BaLaAu2Sb2 [No. 194] was studied in r2SCAN+rVV10, where its average interband dielectric loss factor ε″ over the 800–2500 nm band equals 9.6.
Within r²SCAN, Mn6FePt [No. 123] is found to have an average interband dielectric loss factor ε″ over the 800–2500 nm band of 27.
Within r²SCAN, Co2HfIn [No. 123] is found to have an average interband dielectric loss factor ε″ over the 800–2500 nm band of 14.
V2ZnAl [No. 123] was studied in r²SCAN, where its average interband dielectric loss factor ε″ over the 800–2500 nm band equals 17.
Within r²SCAN, MoZn5 [Cmmm] is found to have an average interband dielectric loss factor ε″ over the 800–2500 nm band of 20.
Within r²SCAN, V2CrRu [No. 123] is found to have an average interband dielectric loss factor ε″ over the 800–2500 nm band of 33.
Within r²SCAN, Au4ZnIn [No. 11] is found to have an average interband dielectric loss factor ε″ over the 800–2500 nm band of 41.
Within r²SCAN, La3Pt2Zn2Si4 [No. 71] is found to have an average interband dielectric loss factor ε″ over the 800–2500 nm band of 27.
NaRh2GeAs [No. 107] was studied in r²SCAN, where its average interband dielectric loss factor ε″ over the 800–2500 nm band equals 19.
Within r²SCAN, Hf2Ir5Pt [No. 55] is found to have an average interband dielectric loss factor ε″ over the 800–2500 nm band of 36.
ScHf2Pd4Ge4 [No. 71] was studied in r²SCAN, where its average interband dielectric loss factor ε″ over the 800–2500 nm band equals 23.
TaAu8 [I4/mmm] was studied in r²SCAN, where its average interband dielectric loss factor ε″ over the 800–2500 nm band equals 48.
Within r2SCAN+rVV10, TiTaSe [P4/nmm] is found to have an average interband dielectric loss factor ε″ over the 800–2500 nm band of 23.
TiTa3Nb4 [No. 123] was studied in r²SCAN, where its average interband dielectric loss factor ε″ over the 800–2500 nm band equals 24.
Within r²SCAN, AgAu8Ge2 [No. 12] is found to have an average interband dielectric loss factor ε″ over the 800–2500 nm band of 58.
Within r²SCAN, La2Ni3PdGe4 [P-4m2] is found to have an average interband dielectric loss factor ε″ over the 800–2500 nm band of 32.